{"formula": "WMo₂S₂Se₄", "sg": "Cm", "case": "+1.2% uniaxial strain along [010]", "xc": "rVV10", "lowest zone-center optical phonon frequency (negative if imaginary) [cm-1]": 89.38}
{"formula": "In3AlP2As2", "sg": "R3m", "xc": "DFT (r2SCAN)", "remark": "without LO-TO splitting", "maximum zone-center phonon frequency (no LO-TO splitting) [cm-1]": 367}
{"formula": "AgPN₂", "sg": "I-42d", "case": "at 4 GPa", "xc": "MS0", "cell volume per atom [Å³ per atom]": 11}
{"formula": "BeZn₂S₃", "sg": "Imm2", "case": "at 9 GPa", "xc": "DD-PBE0", "theoretical band gap [eV]": 4.2}